Computed values

[GGA-PBEsol] rhombohedral ordered Mg0.8Zn0.2Se (R3m, #160): harmonic mean of the directional hole effective masses = 0.452 m0, Voigt–Reuss–Hill shear modulus = 16.65 GPa, Young's modulus (Voigt–Reuss–Hill average) = 45.03 GPa, C11 = 78.12 GPa, C12 = 38.70 GPa